DFT results

crystal  space group  system  method  mean atomic volume [A^3/atom]
Sn$_{2}$Ni$_{3}$Sb$_{2}$  C2/m  -2% biaxial strain in the (100) plane  optB88-vdW  19
Ge$_{3}$Si$_{3}$N$_{8}$  Pm  -1% biaxial strain in the (100) plane  SevenNet-l3i5 (machine-learned potential)  11